crystal	symmetry	theory	equilibrium crystal shape (ECS) elongation	flatness of the equilibrium crystal habit	surface area fraction of the dominant form on the equilibrium crystal shape [%]	weighted surface energy γ̄ (Wulff shape) [J/m²]	5 nm particle formation energy [eV per atom]	Wulff crystal sphericity
B2Fe2Ta	I4/mmm	r²SCAN+rVV10	1.04	1	48	3.259	-0.207	0.95
B2Ir2La	Fddd	r²SCAN+rVV10	1.12	1.126	49	1.85	-0.603	0.94
Mo5Sb4	I4/m	r²SCAN+rVV10	1.67	1	56	1.076	0.222	0.89
CuSb3Zr5	P6_3/mcm	r²SCAN+rVV10	1.11	1	53	1.589	-0.540	0.93